Simulation summary

| formula | space group | system | functional | remark | result |
|---|---|---|---|---|---|
| ε-tantalum(III) nitride | P-62m | isolated Mn impurity | DFT (r2SCAN) | it replaces Ta; with a chemical potential of -1.69 eV for the replaced atom | heat of solution from its element 0.15 eV |
| (10-14) BeB12C2 surface | R-3m | terminated by 3 B over 3 B and C | DFT (r2SCAN) | - | work function 5.35 eV |
| YWN3 | P21/m | magnesium-for-yttrium substitution (MgY) | r2SCAN with HSE06 band edges | - | transition level above valence band (+3/-1) 0.59 eV; transition level below conduction band (+3/-1) 1.80 eV |
| ScSb3Te6 | R-3m | antimony antisite on the tellurium site (SbTe), 6c site at fractional coordinates (0, 0, 0.21), growth optimized for forming this defect | r2SCAN+rVV10 with HSE06 band edges | - | formation energy with Fermi level in mid gap 0.27 eV |